DFT results

In4BP3As2 (Imm2)
functional: PBEsol
ΔH$_f$: -0.06 eV atom⁻¹

tetragonal Tl$_2$MoBr$_5$I (I4mm, tetragonal)
functional: AM05
remark: doubtful: it includes the strain energy of another functional's geometry
ΔH$_f$: -0.64 eV atom⁻¹

tetragonal Zr$_3$NbCN$_3$ (P4/mmm, tetragonal)
functional: MS-PBEl
ΔH$_f$: -1.35 eV atom⁻¹

orthorhombic Mg$_3$Sn$_5$ (Pmmm, orthorhombic)
functional: PBEsol
remark: doubtful: it relaxed to a cell whose proportions differ from the given one's by over 8%
ΔH$_f$: -0.12 eV atom⁻¹

orthorhombic Pt$_4$NiGa (Cmmm, orthorhombic), ferromagnetic
functional: PBEsol
ΔH$_f$: -0.33 eV atom⁻¹

Cd4ZnSeTe4 (R3m)
functional: PBEsol
ΔH$_f$: -0.40 eV atom⁻¹

trigonal Mg$_3$HfRh$_8$ (P3m1, trigonal)
functional: PBEsol
ΔH$_f$: -0.37 eV atom⁻¹

V5Ru4Co (P4/mmm)
functional: PET-OMat-S (machine-learned potential)
ΔH$_f$: -0.20 eV atom⁻¹

monoclinic BiSb$_3$Se$_6$ (C2/c, monoclinic)
functional: HSE06
remark: doubtful: it includes the strain energy of another functional's geometry
ΔH$_f$: 0.04 eV atom⁻¹

HfV2SnS8 (P2/m), spins ferromagnetic
functional: HSE06+D3(BJ)
ΔH$_f$: -1.12 eV atom⁻¹

tetragonal W$_2$MnPtNi$_2$ (P4mm, tetragonal)
functional: PBEsol
remark: not the ground state
ΔH$_f$: -0.02 eV atom⁻¹

trigonal NiCu$_5$ (P$\bar{3}$m1, trigonal)
functional: MACE-MPA-0 (machine-learned potential)
ΔH$_f$: 0.00 eV atom⁻¹

monoclinic Zr$_4$Cd (C2/m, monoclinic)
functional: PBEsol
ΔH$_f$: -0.04 eV atom⁻¹

HfSnSe2Te2 (Cm)
functional: rVV10
ΔH$_f$: -0.58 eV atom⁻¹

hexagonal HfSTe (P$\bar{6}$m2, hexagonal)
functional: r²SCAN+rVV10
ΔH$_f$: -1.17 eV atom⁻¹

tetragonal MnFe$_5$Ni$_2$ (P4$_2$/mmc, tetragonal)
functional: PET-OMat-S (machine-learned potential)
ΔH$_f$: 0.07 eV atom⁻¹